First-principles data

Within DFT-r2SCAN, TaNbSbO7F (Amm2) (remark: doubtful: the cell and its end members may not have kept one structure) is found to have an enthalpy of mixing ΔH_mix from the Cmmm end members Nb2SbO7F and Ta2SbO7F of -0.080 meV atom⁻¹.